We ran optB88-vdW//rev-vdW-DF2 on the surface reaction MoO2I2_ads → MoOI2_ads + O_ads on single-crystal Mo(321) (remark: the same calculation in rev-vdW-DF2 missed its lab check; it probably has a faster way to split; further bonds break past the saddle) and found that its activation barrier from the adsorbed reactant is 0.15 eV and its energy of the transition state relative to the gas-phase reactant is -6.74 eV. When MoHCp2 adsorbed on Si-terminated hexagonal MoSi2(10-11) is calculated with rev-vdW-DF2 (remark: the surface itself rearranges), the longest Mo-C bond length within the adsorbate is 2.51 Å and the Mo-H bond length within the adsorbate is 1.78 Å.